compound  space group  system  method  remark  result
monoclinic calcium metavanadate (CaV2O6)  No. 12  Si at the vanadium position, in the growth limit that most favours this defect  r2SCAN with HSE06 band edges  further charges may be stable  formation energy with Fermi level in mid gap 2.59 eV
tetragonal Ru4ZrHf5  No. 123  -  r2SCAN  -  electrons outside the atoms per formula unit 0.06